Simulation summary

Task: estimate the EAM (force field) result for tetragonal CoPtCu (I4mm).
Answer: elastic stiffness coefficient c44 84.63 GPa, Poisson's ratio (Voigt–Reuss–Hill average) 0.359, polycrystalline longitudinal sound velocity 4.130 km s⁻¹, polycrystalline shear wave velocity 1.939 km s⁻¹ and ΘD (elastic) 281.8 K

Task: estimate the SevenNet-l3i5 (machine-learned potential) result for tetragonal LuSi2TaO8 (I-4m2).
Answer: elastic stiffness coefficient c44 91.93 GPa, Poisson's ratio (Voigt–Reuss–Hill average) 0.307, polycrystalline longitudinal sound velocity 7.181 km s⁻¹, polycrystalline shear wave velocity 3.788 km s⁻¹ and ΘD (elastic) 566.8 K